HISS predicts that Mn4Fe2PtNi3 (space group P4mm, tetragonal) (remark: doubtful: the run may have ended in a false, metastable or unconverged electronic or spin state) has a mean density of states in a window of roughly ±0.2 eV centred on EF of 0.172 states/eV per atom and a spin polarization near EF of 34.45 %.

hybrid DFT (HSE06) predicts that the (11-20) Zr2WVC4 surface (space group R3m, rhombohedral) (4.7 Å film) has a mean density of states in a window of roughly ±0.2 eV centred on EF of 0.306 states/eV per atom.

DFT (r2SCAN) gives the (110) surface of VMnFeGa (space group F-43m) (8.0 Å film) (remark: doubtful) a mean density of states in a window of roughly ±0.2 eV centred on EF of 0.617 states/eV per atom, a spin polarization near EF of -10.85 % and a largest local spin magnetic moment μ_spin of 3.951 Bohr magnetons.

DFT (LDA) predicts that the (100) CaCu9Cd2 surface (space group P4/mbm, tetragonal) (4.1 Å film) has a mean density of states in a window of roughly ±0.2 eV centred on EF of 0.435 states/eV per atom.

DFT (r2SCAN) gives the (110) tetragonal molybdenum(IV) oxide surface (9.8 Å film) a mean density of states in a window of roughly ±0.2 eV centred on EF of 0.305 states/eV per atom, a spin polarization near EF of 97.43 % and a largest local spin magnetic moment μ_spin of 1.504 Bohr magnetons.

DFT-PBEsol gives the (110) TiW4 surface (space group I4/m, tetragonal) (19.9 Å film) a mean density of states in a window of roughly ±0.2 eV centred on EF of 0.709 states/eV per atom.

GAM gives a (001) film of Fe5Ni6Ge (about 10 Å thick (on the ordered crystal's own axes), with Co for the outermost Fe) a mean density of states in a window of roughly ±0.2 eV centred on EF of 0.999 states/eV per atom, a spin polarization near EF of -70.81 % and a largest local spin magnetic moment μ_spin of 2.852 Bohr magnetons.

hybrid DFT (HSE06) predicts that Y3CoTe (space group P21/m) has a mean density of states in a window of roughly ±0.2 eV centred on EF of 0.416 states/eV per atom.

DFT (LDA) predicts that La3GeS2 (space group P-3m1) has a mean density of states in a window of roughly ±0.2 eV centred on EF of 0.397 states/eV per atom.

DFT-PBEsol predicts that the (100) Ba6Au2Al surface (space group Fmmm, orthorhombic) (5.7 Å film) has a mean density of states in a window of roughly ±0.2 eV centred on EF of 1.177 states/eV per atom.

optB88-vdW predicts that the (311) L12 Pt3Ag surface (3.6 Å film) (remark: doubtful) has a mean density of states in a window of roughly ±0.2 eV centred on EF of 1.310 states/eV per atom.

DFT-PBEsol gives the (010) PdNi3 surface (space group C2/m, monoclinic) (7.7 Å film) a mean density of states in a window of roughly ±0.2 eV centred on EF of 1.710 states/eV per atom, a spin polarization near EF of -81.34 % and a largest local spin magnetic moment μ_spin of 0.866 Bohr magnetons.